Calculated properties

r²SCAN+rVV10 gives a ferroelectric Pca2_1 HfO$_{2}$(001) film sandwiched between W(110) electrodes under short-circuit conditions (10 cation planes thick, bcc W strained to fit the film, abrupt single-domain model, polarization counted from cubic fluorite, at the interface that the polarization points toward) (remark: not checked against measurements) an areal density of contacts from the film's O to the electrode's W of 8.9 per nm², a shortest length of contacts from the film's O to the electrode's W of 2.02 Å, a mean length of contacts from the film's O to the electrode's W of 2.10 Å, an areal density of contacts from the film's Hf to the electrode's W of 30.6 per nm², a shortest length of contacts from the film's Hf to the electrode's W of 2.82 Å and a mean length of contacts from the film's Hf to the electrode's W of 3.27 Å.
r²SCAN+rVV10 gives a ferroelectric Pca2_1 Hf$_{0.5}$Zr$_{0.5}$O$_{2}$(001) film sandwiched between W(110) electrodes under short-circuit conditions (8 cation planes thick, ordered alloy, bcc W strained to fit the film, abrupt single-domain model, polarization counted from cubic fluorite, with Zr in place of all the outermost cations at its top interface, polarized toward the top interface, at the interface that the polarization points toward) (remark: not checked against measurements) an areal density of contacts from the film's O to the electrode's W of 8.8 per nm², a shortest length of contacts from the film's O to the electrode's W of 2.01 Å, a mean length of contacts from the film's O to the electrode's W of 2.08 Å, an areal density of contacts from the film's Zr to the electrode's W of 29.0 per nm², a shortest length of contacts from the film's Zr to the electrode's W of 2.84 Å and a mean length of contacts from the film's Zr to the electrode's W of 3.25 Å.
r²SCAN+rVV10 predicts that a ferroelectric Pca2_1 ZrO$_{2}$(001) film sandwiched between W(110) electrodes under short-circuit conditions (8 cation planes thick, bcc W strained to fit the film, abrupt single-domain model, polarization counted from cubic fluorite, with 1/2 O added for each outermost cation at its top interface, polarized away from the top interface, at the interface that the polarization points toward) (remark: not checked against measurements) has an areal density of contacts from the film's O to the electrode's W of 8.8 per nm², a shortest length of contacts from the film's O to the electrode's W of 2.00 Å, a mean length of contacts from the film's O to the electrode's W of 2.08 Å, an areal density of contacts from the film's Zr to the electrode's W of 28.8 per nm², a shortest length of contacts from the film's Zr to the electrode's W of 2.84 Å and a mean length of contacts from the film's Zr to the electrode's W of 3.26 Å.